According to B2GP-PLYP-D3(BJ)//ωB97X-D3(BJ), the gas-phase dissociative electron attachment e⁻ + Ge(CH2Ph)Cl3 → Ge(CH2Ph)Cl2⁻ + Cl (remark: not checked against measurements) has a 0 K thermochemical threshold energy of 0.90 eV.
At the r2SCAN+rVV10 on rescaled rev-vdW-DF2 geometries level, the Si-terminated IrSi(011) surface with one Si atom at 4.5 Å depth replaced by S (shortest axis b, longest axis c) (remark: the same calculation in rev-vdW-DF2 missed its lab check on pure metals; a whole plane shifted sideways, so it may depend on the slab's size) shows a substitution energy of S for Si (S referenced to gas-phase H2S minus H2, Si to solid Si) of 1.74 eV.
At the detailed balance with unit sticking on RPBE//rev-vdW-DF2 level, adsorbed CH3CCH on silicon-terminated MoSi2(10-11) (hexagonal polymorph) (remark: the same calculation in rev-vdW-DF2 missed its lab check on binding energies) shows a log10(k_des/s⁻¹) at 200 °C of 0.7, a log10(k_des/s⁻¹) at 300 °C of 3.7 and a log10(k_des/s⁻¹) at 400 °C of 5.8.
At the GGA-PBEsol level, silicon-site molybdenum (Mo_Si) in 3C-silicon carbide (charge-neutral, N↑ − N↓ = 2) (remark: from a small supercell, whose images affect the defect strongly) shows an on-site IFC of Mo (isotropic) of 19.8 eV/Å².
At the r²SCAN level, interstitial hydrogen (H_i) in α-quartz silica [No. 154] (charge +1, C1 symmetry, local vibrational mode: the highest of 2, mainly a stretch of O-H) (remark: may depend on the cell's size and k-points; rough, as the stretch pulls hard on its neighbours) shows a harmonic wavenumber of 3186 cm-1, a harmonic wavenumber with deuterium substituted for the hydrogen atom of the defect of 2325 cm-1 and a ¹⁸O-labelled mode wavenumber in the harmonic approximation (label replacing one ¹⁶O at 1.00 Å from the H of the defect) of 3175 cm-1.
According to optB88-vdW//r2SCAN+rVV10, the reaction ZrCl4 → ZrCl3* + Cl* on a-Si3N4 with 4.3 NH2/nm² and 4.3 NH/nm² (1.16 nm² supercell) (remark: r2SCAN+rVV10 missed its lab check on barriers; its edge-sharing tetrahedra may be unusually reactive; one patch of a glass that a learned potential made; the slab has a lower form) has an ETS − EIS, with the adsorbed state as initial state (IS) of 1.30 eV and a ΔE‡ relative to the separated reactants of -0.74 eV.
At the ωB97M-V//ωB97X-D3(BJ) level, the gas-phase dissociation ZnEt2(PMe3)⁺ → ZnEt(PMe3) + C2H5⁺ (remark: not checked against measurements) shows an E_diss at 0 K of 4.11 eV.
At the TASK on r2SCAN geometries level, hexagonal SiC (4H, P6₃mc) containing 7.6×10²⁰ Ga atoms/cm³ in place of 1.56% of the Si atoms (dopants: neutral and periodic, site: hexagonal, neighbors: 4 C, lattice: undoped r2SCAN, site symmetry: 3m, SOC: off) (remark: not checked against measurements; another form is close in energy, and other methods may prefer it) shows a shift caused by doping in the lowest of the levels split from the top of the valence band of -0.329 eV, a spectral weight of the lowest sublevel of the split valence band edge of 13 %, a doping-induced shift of the second-lowest sublevel of the split valence band edge of 0.100 eV and a spectral weight w of the second-lowest-lying state split from the VB edge of 85 %.
According to r2SCAN+rVV10, 180° domain wall on (010) in ferroelectric orthorhombic Pca2_1 Hf0.5Zr0.5O2 with Y substituted for Hf at the wall (same tetragonal pattern in both domains, no polar-layer offset, cation species alternating by plane along [001], defect charge -1, site (0, 0, 0) of the nonpolar parent cell, wall area per defect 53 Å²) (remark: not checked against measurements; the wall is held partway through a step, so it depends on the defects' spacing; uncorrected for its images' field, which can attract the wall) has a binding energy of the defect to the domain wall, positive for attraction of 0.111 eV.
According to r2SCAN-D4//ωB97X-D3(BJ), the gas-phase dissociative electron attachment e⁻ + BMe3(NH3) → BMe2(NH3) + CH3⁻ (remark: not checked against measurements) has a 0 K thermochemical threshold energy of 3.88 eV.
According to HSE06 ΔSCF on r2SCAN+rVV10 geometries, a Cl atom (in AlCl2; bonded to Al; accepting 3 H bonds from N; one of 2 alike) of the adsorbed product of the step N-H* + AlCl3 → N-AlCl2* + HCl on NH2/H-terminated AlN(10-10) (one NH2 on each top-layer Al, one H on each top-layer N) (surface concentration Γ = 1.08 nm⁻²) (remark: its lab check passed, but had no case like this; the product may have lower forms) has an EB(Cl 2p3/2) (adsorbate-free surface E_vac = 0, calibrated to one experimental line) of 203.51 eV.
According to ωB97M-V without VV10//ωB97X-D3(BJ), gaseous BF3(py) (name: trifluoro(pyridine)boron) (remark: not checked against measurements) has a mean static electronic polarizability volume α′ of 11.6 Å3.
According to rev-vdW-DF2, solid Zr(C5H4SiMe3)(C7H7) (C5H4SiMe3 has SMILES C[Si](C)(C)c1cc[cH-]c1, C7H7 has SMILES C1=CC=C[CH-]C=C1) (molecular solid, P21/c, 4 f.u. per primitive cell) (remark: this method missed its lab check on differences between like compounds; this functional's sublimation energies depend on the pseudopotentials) has an electronic energy change on sublimation (no vibrational terms) of 119.0 kJ/mol, an enthalpy of sublimation at 298 K of 113.4 kJ/mol, a rigid-molecule static sublimation energy (in-crystal molecular geometry) of 121.8 kJ/mol and an intramolecular energy change on going from the crystal conformation to the relaxed gas-phase conformation of -2.8 kJ/mol.
According to transition-state theory with Eckart tunneling on PW6B95-D3(BJ)//ωB97X-D3(BJ), the gas-phase reaction HfCp2Cl2 + cyclo[OSiH2OSiH2] → Hf(OSiH2OSiH2Cl)Cp2Cl (second reactant: a molecular model of a siloxane ring of two Si; surface modeled: silica) (remark: not checked against measurements; overstated, as the saddle lies below the reactants) has a common logarithm of the high-pressure limiting rate coefficient in cm³ molecule⁻¹ s⁻¹ at 100 °C of -12.2, a common logarithm of the high-pressure limiting rate coefficient in cm³ molecule⁻¹ s⁻¹ at 200 °C of -12.9, a common logarithm of the high-pressure limiting rate coefficient in cm³ molecule⁻¹ s⁻¹ at 300 °C of -13.3 and a common logarithm of the high-pressure limiting rate coefficient in cm³ molecule⁻¹ s⁻¹ at 400 °C of -13.6.
At the r2SCAN+rVV10 level, polar orthorhombic (Pca21) HfO2 with Al on 12.5% of the cation sites and compensating vacancies on 3.12% of the O sites ((111) film, -2% biaxial strain, one Hf28Al4O62 SQS) (remark: a more distorted form of the stress-free polar phase is lower) shows a Bader charge of Al (average) of 2.59 e, a Bader charge of Hf (average) of 2.72 e and a Bader charge of O (average) of -1.39 e.
According to scalar-relativistic r2SCAN, an isolated neutral Na–Zr atom pair (lowest-energy electronic solution found, interaction potential in units of the bare nucleus–nucleus Coulomb energy) (remark: not checked against measurements; r2SCAN's free Zr atom has a configuration that isn't the lowest in CCSD(T)) has a screening function at an interatomic distance of 2.4 Å of 6.18e-05, a screening function at an interatomic distance of 2.6 Å of -0.000100 and a screening function at an interatomic distance of 2.8 Å of -0.000212.
At the r²SCAN level, Au on Hf's site in monoclinic HfO2 [P21/c] (net spin 1 μB at charge -2 and 0 μB at charge -3) (remark: it has rearranged away from the named sites; the host also self-traps holes; such energies were too low in their lab check) shows a vertical emission energy for radiative hole capture at charge state -3 of 0.89 eV and a vertical optical ionization energy, hole to the valence band, initial charge state -2 of 4.37 eV.
At the ωB97M(2) with measured sublimation enthalpies and rev-vdW-DF2's formation energy of the solid level, the reaction 3 Mo(C6H6)2(g) + SiH4(g) → Mo3Si(s) + 6 C6H6(g) + 2 H2(g) (remark: the same calculation in ωB97M-V missed its lab check) shows an enthalpy of reaction at 298 K of -5.27 eV.
According to DFT-LDA, polar orthorhombic (Pca21) HfO2 with Mg on 6.25% of the cation sites and compensating vacancies on 3.12% of the O sites ((111) film at +2% biaxial strain, one quasi-random Hf30Mg2O62 cell, single domain, axis 1 the long one and 3 along the polarization as counted from fluorite) (remark: not checked against measurements) has a d33,f (clamped film, out-of-plane) of 4.52 pm/V.
According to transition-state theory on r2SCAN-D4//PBE0-D3(BJ), the gas-phase reaction MoCl6 + H2O → MoCl5(OH) + HCl (remark: not checked against measurements; the barrier from the reactants' complex may be much higher) has a base-10 logarithm of the per-molecule reaction rate in s⁻¹ at 200 °C and p(co-reactant) = 100 Pa of -4.1, a base-10 logarithm of the per-molecule reaction rate in s⁻¹ at 300 °C and p(co-reactant) = 100 Pa of -2.8 and a base-10 logarithm of the per-molecule reaction rate in s⁻¹ at 400 °C and p(co-reactant) = 100 Pa of -1.8.
At the r²SCAN level, a pair of P atoms, each substituting for Cu, in copper [No. 225] (108-site supercell, pair separation 3.71 Å, lattice-site separation 3.57 Å, 4 common host neighbors) (remark: this method missed its lab check on indium's pairs in Cu and Ag) shows a binding energy Eb (positive values indicate an attractive interaction) of 0.026 eV.
According to HSE06 (relaxed in HSE06), a substitutional fluorine impurity (F_O) in an amorphous oxide of In and Ga in the atomic ratio 1:5 (averaged across sites, EF at the CBM, relative to half the F2 and half the O2 energies) (remark: a learned potential made the glass; not checked against measurements) has a formation energy at charge +1 of -0.08 eV.
At the PBE0-D3(BJ) level, the gas-phase reaction YCl3(PMe3) → YCl3 + PMe3 shows a d_reactant(Y-P), leaving ligand of 2.827 Å, a total Wiberg-Mayer bond order to the leaving ligand of 0.55, a relaxed force constant (1/compliance constant) of the scissile bond of 77 N/m, a q_Bader(leaving ligand) in the reactant of 0.15 e and an electronic dissociation energy to unrelaxed fragments of 167 kJ/mol.
According to ωB97X-D3(BJ), the gas-phase reaction Mo(CO)5 + SiF(OH)(OSiH3)2 → MoH(OSiF(OSiH3)2)(CO)5 (second reactant: a molecular model of a silanol beside a fluoride; surface modeled: silica) has a Δ‡S at 298 K and 1 bar (singlet PES, referenced to separated reactants) of -200.7 J/(mol K) and a ZPE(TS) − ΣZPE(isolated reactants) for the singlet path of -8.8 kJ/mol.